La2Fe17 (space group R-3m) was studied in MACE-MPA-0 (machine-learned potential), where its Hill-averaged shear modulus G_H equals 50.74 GPa, its polycrystalline Young's modulus (Hill) equals 132.9 GPa, its C11 equals 184.1 GPa, its C12 equals 85.70 GPa, its C13 equals 80.93 GPa and its C33 equals 181.3 GPa.
AgCu₂PSe₄ (space group I4̄2m) was studied in PET-MAD-S 1.6+D3(BJ) (machine-learned potential), where its Hill-averaged shear modulus G_H equals 19.44 GPa, its polycrystalline Young's modulus (Hill) equals 52.99 GPa, its C11 equals 87.55 GPa, its C12 equals 60.74 GPa, its C13 equals 54.33 GPa and its C33 equals 72.77 GPa.
Within MACE-MPA-0+D3(BJ) (machine-learned potential), CuAgAl₂S₃Te (space group Cm) is found to have a Hill-averaged shear modulus G_H of 20.48 GPa, a polycrystalline Young's modulus (Hill) of 55.92 GPa, a VRH Poisson's ratio of 0.365, a longitudinal acoustic velocity (polycrystalline average) of 4.692 km s⁻¹, a transverse sound velocity v_t of the polycrystalline aggregate of 2.163 km s⁻¹ and an elastic Debye temperature θ_D of 261.8 K.
Ag2SiSe3 (space group Cmc21) was studied in SevenNet-0 (machine-learned potential), where its Hill-averaged shear modulus G_H equals 9.91 GPa, its polycrystalline Young's modulus (Hill) equals 27.22 GPa, its VRH Poisson's ratio equals 0.374, its longitudinal acoustic velocity (polycrystalline average) equals 3.065 km s⁻¹, its transverse sound velocity v_t of the polycrystalline aggregate equals 1.375 km s⁻¹ and its elastic Debye temperature θ_D equals 157.1 K.
Sr₈RuPtO₁₂ (space group R3̄) was studied in MACE-MPA-0 (machine-learned potential), where its Hill-averaged shear modulus G_H equals 44.69 GPa, its polycrystalline Young's modulus (Hill) equals 115.4 GPa, its C11 equals 144.8 GPa, its C12 equals 66.65 GPa, its C13 equals 54.83 GPa and its C33 equals 191.6 GPa.
InCoS2 (space group R-3m) (on the lattice of AuCoS2) was studied in PBEsol (remark: doubtful: a control may not isolate what it is meant to, or may not be quite as described), where its Hill-averaged shear modulus G_H equals 33.22 GPa, its polycrystalline Young's modulus (Hill) equals 92.34 GPa and its C44 equals 12.28 GPa.
Within rigid-ion Morse (force field), SrSi₄O₉ (space group P6̄c2) is found to have a Hill-averaged shear modulus G_H of 26.90 GPa, a polycrystalline Young's modulus (Hill) of 75.10 GPa, a C11 of 185.0 GPa, a C12 of 60.59 GPa, a C13 of 83.37 GPa and a C33 of 292.6 GPa.
As₄N₆O (space group Pnnm) was studied in PBEsol, where its Hill-averaged shear modulus G_H equals 41.47 GPa, its polycrystalline Young's modulus (Hill) equals 108.2 GPa, its VRH Poisson's ratio equals 0.304, its longitudinal acoustic velocity (polycrystalline average) equals 6.264 km s⁻¹ and its transverse sound velocity v_t of the polycrystalline aggregate equals 3.322 km s⁻¹.
AlRhCu₂Ni₂ (space group Imm2) was studied in PET-OMat-S (machine-learned potential), where its Hill-averaged shear modulus G_H equals 50.80 GPa, its polycrystalline Young's modulus (Hill) equals 138.5 GPa, its VRH Poisson's ratio equals 0.363, its longitudinal acoustic velocity (polycrystalline average) equals 5.315 km s⁻¹, its transverse sound velocity v_t of the polycrystalline aggregate equals 2.462 km s⁻¹ and its elastic Debye temperature θ_D equals 357.0 K.
Cd₄Hg₆TeS₃Se₆ (space group Pm) was studied in MACE-MPA-0 (machine-learned potential), where its Hill-averaged shear modulus G_H equals 12.85 GPa, its polycrystalline Young's modulus (Hill) equals 34.80 GPa, its VRH Poisson's ratio equals 0.354, its longitudinal acoustic velocity (polycrystalline average) equals 2.961 km s⁻¹, its transverse sound velocity v_t of the polycrystalline aggregate equals 1.409 km s⁻¹ and its elastic Debye temperature θ_D equals 151.6 K.
CdCoO₂ (space group P4/mmm) was studied in MACE-MPA-0 (machine-learned potential), where its Hill-averaged shear modulus G_H equals 70.94 GPa, its polycrystalline Young's modulus (Hill) equals 185.9 GPa, its C11 equals 267.8 GPa, its C12 equals 98.36 GPa, its C13 equals 118.4 GPa and its C33 equals 262.3 GPa.
Within PBEsol, SrTlO₆Br (space group P312) is found to have a Hill-averaged shear modulus G_H of 32.72 GPa, a polycrystalline Young's modulus (Hill) of 86.80 GPa, a C11 of 168.9 GPa, a C12 of 103.9 GPa, a C13 of 45.31 GPa and a C33 of 91.07 GPa.